| crystal | system | method | remark | result |
|---|---|---|---|---|
| non-crystalline In–Ga–Zn oxide with [In]:[Ga]:[Zn] = 5:1:3 | Zn atom (neighbours O at 1.90, 1.94, 1.99 and 2.02 Å; nearest metal Zn at 2.95 Å; 2.53 Å from the defect) at interstitial H (charge +1; as a hydroxyl; nearest metals Ga at 2.4 Å, Zn at 2.5 Å, Zn at 2.6 Å, Zn at 3.1 Å and Ga at 3.2 Å) | LAK ΔSCF on r²SCAN geometries | not checked against measurements; a learned potential made the glass; includes a lasting rearrangement of the glass; without the cell's charged background, about 0.2 eV higher per unit of positive charge | Zn 2p core-level binding energy shift relative to the Zn average in the defect-free film 0.04 eV |
| bond scission of adsorbed AlCl3 that gives AlCl2* and Cl* on tungsten (110) | - | optB88-vdW//rev-vdW-DF2 | this method puts whole depositions too far uphill; a pose with a barely broken bond is lower | ΔE_r (each adsorbed species calculated separately) -0.22 eV |
| methylated a-SiO2 slab modeling SiOCH, bearing 2.8 Si-CH3 groups and 1.4 OH groups per nm² | tetrakis(dimethylamido)titanium adsorbed, A = 1.45 nm² per cell | HSE06-D3(BJ)//r²SCAN+rVV10 | not checked against measurements; one patch of a glass that a learned potential made; the slab may have a lower form | adsorption energy for molecular (undissociated) adsorption, negative if favourable -1.01 eV |
| (0001)-oriented wurtzite-phase ZnO, surface-hydroxylated to 5.6 bridging OH groups/nm² | surface O atom (bonded to 2 H and Zn; donating 2 H bonds to O; 0.6 Å above the adsorbate-free surface's top heavy atom) beside reacted EtOH (split into C2H5O (on Zn) and H (on O)), at a coverage of 0.92/nm² | r²SCAN+rVV10 | the slab has an unscreened polarization field; other products may be lower | min. O-H bond distance 0.99 Å; longest O–H bond length 1.03 Å; d_O-Zn 2.03 Å; shortest donated H···O hydrogen-bond length 1.52 Å |